Computed values

Q: What does HSE06 give for C_O-V_O in HfO2 [Pca21, No. 29] (in its lowest form at each charge) (remark: its two charges lie on unlike sites or axes; not checked against measurements)?
A: The ε(-2/-4) − E_VBM at ΔV/V = -1.5% (hydrostatic) is 5.658 eV, the ε(-2/-4) − E_VBM at ΔV/V = +1.5% (hydrostatic) is 5.552 eV, the defect level E(-2/-4) − Ev, (001) biaxial strain of -2% is 5.542 eV, the defect level E(-2/-4) − Ev, (001) biaxial strain of +2% is 5.600 eV, the Fermi level above EV at which the stable charge state changes between -2 and -4, at -1% strain under uniaxial stress along [100] is 5.553 eV and the Fermi level above EV at which the stable charge state changes between -2 and -4, at +1% strain under uniaxial stress along [100] is 5.646 eV.

Task: estimate the ωB97M-V/SMD//B3LYP-D4 with 12 explicit outer waters result for the aqueous equilibrium [Ti(OH)4(H2O)2] + C6H9NO6 ⇌ [Ti(C6H6NO6)(OH)(H2O)] + 4 H2O (ligand, in any protonation state: nitrilotriacetate) (remark: not checked against measurements, and ωB97M-V/SMD's mean absolute error on binding constants is 1.8 log units; a structure keeps a stray imaginary mode).
Answer: base-10 logarithm of the equilibrium constant at 25 °C 15.0 and standard-state reaction Gibbs free energy (25 °C) -85.7 kJ mol⁻¹

Q: What does scalar-relativistic PBE0 give for an isolated neutral Ti–Sb atom pair (lowest electronic state found, relative to the separate atoms) (remark: not checked against measurements)?
A: The potential energy of interaction with the atoms 0.25 Å apart is 11411.8 eV, the potential energy of interaction with the atoms 0.3 Å apart is 7368.6 eV, the potential energy of interaction with the atoms 0.35 Å apart is 4966.2 eV, the potential energy of interaction with the atoms 0.4 Å apart is 3482.3 eV, the potential energy of interaction with the atoms 0.45 Å apart is 2527.0 eV and the potential energy of interaction with the atoms 0.5 Å apart is 1882.8 eV.

Q: What does ωB97M-V/SMD//B3LYP-D4 give for water-induced Si–F bond scission in the Si(SiH3)3–F cluster model of post-halogen-etch Si in aqueous media (3 further explicit waters, in pure water, associative path) (remark: this method missed its lab check)?
A: The free energy of activation ΔG_act (25 °C, max. rise from reactants or any prior minimum) is 77.9 kJ mol⁻¹ and the log10 of the per-bond transition state theory rate in s⁻¹ at 25 °C in pure H2O is -0.9.

Task: estimate the r²SCAN result for vacancy-mediated migration of Co in TaN [P-6m2, No. 187] (on Ta's site, paired with a vacancy of Ta).
Answer: QB(Co, TS) from Bader charge analysis 0.52 e, μ(Co) at the transition state 1.41 Bohr magnetons, saddle-point relaxation volume -3.6 Å3, minimum Co-N distance at the transition state 2.19 Å and minimum Co-Ta distance at the transition state 2.66 Å

Q: What does r²SCAN give for a free-standing [0001] nanowire (d = 0.8 nm) of Ru [P63/mmc, No. 194] (16 atoms per repeat) (remark: this method missed its lab check on elements' work functions; magnetic here, unlike the bulk, perhaps spuriously)?
A: The workfunction ϕ is 4.37 eV.

Q: What does HISS give for O_i point defect near the interface of a-SiO2 on a-InGaZnO4 (2.9 Å into the amorphous InGaZnO4 from interface 2, bonded to 2 O + 1 Zn at charge +2, bonded to 1 In + 1 Si + 2 Zn at charge -2) (remark: one site in one model; shallow levels aren't counted; includes a wider rearrangement of the stack; its depth differs with its charge)?
A: The stable charge state q at EF = EV (amorphous InGaZnO4) is 2 e and the stable charge q with the Fermi energy at the amorphous InGaZnO4 conduction-band edge is -2 e.

Q: What does r²SCAN give for a Zn atom (bonded to 5 O; to 4 O without the defect; 2.52 Å from the defect) at interstitial H (charge -1; as a hydroxyl; nearest metals Zn at 2.5 Å, In at 2.7 Å, Ga at 2.7 Å, Ga at 2.9 Å and Ga at 3.0 Å) in amorphous phase of In-Ga-Zn-O with 2:1:2 cation stoichiometry (remark: such values missed their lab check; a learned potential made the glass; it may ionize in a larger cell; metals trap two of the electrons, and in HSE06 such forms are almost never as stable as charge +1; includes a lasting rearrangement of the glass)?
A: The ⁶⁷Zn quadrupolar coupling constant C_Q is -16.5 MHz and the asymmetry ηQ of the quadrupole coupling tensor is 0.30.

Q: What does HSE06 give for amorphous indium zinc oxide (In:Zn = 5:1 in atomic ratio) with interstitial oxygen (at a site where it rests at charge 0 as a peroxide ion, with O bonded to In at 2.13 Å, In at 2.21 Å, and O bonded to In at 2.14 Å, In at 2.33 Å, In at 2.63 Å) (remark: a learned potential made the glass; not checked against measurements, and a related check on crystals missed; a single hole may be bound too weakly; one site in one model)?
A: The effective correlation energy U_eff is -0.99 eV.

Task: estimate the r2SCAN+rVV10 result for perovskite SrHfO3 with 1 Mg and 2 Nb both substituting for Hf per 8 formula units (lowest arrangement found, stress-free, space group P-1) (remark: not checked against measurements).
Answer: O-projected weight of the valence band edge 0.94, niobium character of the conduction-band-edge states 0.62, hafnium character of the conduction-band-edge states 0.20 and oxygen character of the conduction-band-edge states 0.14

Q: What does LAK on r2SCAN geometries give for an O atom (bonded to 1 In, 1 Ga and 1 Zn; to 2 In, 1 Ga and 1 Zn without the defect; 3.75 Å from the defect) at an O vacancy holding one H (charge -1; as H on metal; the missing O was bonded to 2 In, 1 Ga and 1 Zn; nearest metals Zn at 1.7 Å, Ga at 1.7 Å, In at 2.0 Å, In at 2.3 Å and Zn at 3.2 Å) in amorphous InGaZnO4 quenched at 3 K/ps (remark: such values missed their lab check; a learned potential made the glass; it may ionize in a larger cell; metals trap two of the electrons, and in HSE06 such forms are almost never as stable as charge +1)?
A: The ¹⁷O quadrupole coupling constant (C_Q) is 3.92 MHz.

Task: estimate the r²SCAN result for Si_As-H_i in GaAs (charge 0, nearly C3v symmetry, local vibrational mode: the 4th highest of 6).
Answer: H→D isotope shift of the defect's harmonic vibrational frequency -7.1 cm⁻¹, harmonic isotopic frequency ratio ω_H/ωD (D substituted for the H atom of the defect) 1.022 and harmonic vibrational frequency shift on substituting ³⁰Si for the defect's ²⁸Si -6.7 cm⁻¹

Task: estimate the ωB97X-D3(BJ) result for gaseous NbH⁻ (quartet, anion of: niobium monohydride) (remark: a ground state's spin is unsure).
Answer: net atomic charge of niobium in the Hirshfeld scheme -0.71 e, net atomic charge of hydrogen in the Hirshfeld scheme -0.29 e, Hirshfeld spin on Nb 2.97 and Hirshfeld spin on H 0.03

Q: What does rev-vdW-DF2 give for a single S adatom on 2% biaxially tensile-strained freestanding monolayer 2H-MoS2 (remark: not checked against measurements)?
A: The binding energy of the free neutral atom to the sheet (positive if bound) is 2.14 eV.

Q: What does r2SCAN-D4//ωB97X-D3(BJ) give for the gas-phase addition of NH3 to MoO2Cl2 to form MoO(NH2)(OH)Cl2 (remark: not checked against measurements)?
A: The singlet TS enthalpy relative to isolated reactants (T = 298 K) is 81.1 kJ mol⁻¹.

Task: estimate the r²SCAN result for an O atom (bonded to 1 Ga and 2 Zn; 3.99 Å from the defect) at interstitial H (charge -1; as a hydroxyl; nearest metals Ga at 2.5 Å, Ga at 2.5 Å, Zn at 2.5 Å, Zn at 2.6 Å and Zn at 2.8 Å) in amorphous GaZnO_x (Ga/Zn = 1/1) (remark: such values missed their lab check; a learned potential made the glass; metals trap two of the electrons, and in HSE06 such forms are almost never as stable as charge +1).
Answer: ¹⁷O quadrupole coupling constant (C_Q) 4.83 MHz and asymmetry ηQ of the quadrupole coupling tensor 0.88